{"compound": "gaseous BrNO", "system": "name: nitrosyl bromide", "method": "ωB97M-V//ωB97X-D3(BJ)", "Br 4p AO contribution to the ionized MO (vertical ionization) [%]": 70, "O 2p AO contribution to the ionized MO (vertical ionization) [%]": 13, "N 2p AO contribution to the ionized MO (vertical ionization) [%]": 12, "√⟨r²⟩ of the orbital emptied upon vertical ionization [Å]": 1.6}